Computed values

When substitutional Br on the O site in monoclinic hafnium oxide (P2₁/c) (oxygen site having 3 hafnium neighbours, mean distance 2.08 Å, excess of spin-up over spin-down worth 0 μB at charge +3 and 1 μB at charge +2) is calculated with DFT-r2SCAN (remark: it has rearranged away from the named sites; one charge is never the lowest (negative U); the host also self-traps holes; such energies were too low in their lab check), the E_opt (vertical), hole photoionization to the valence band from charge +3 is 2.95 eV.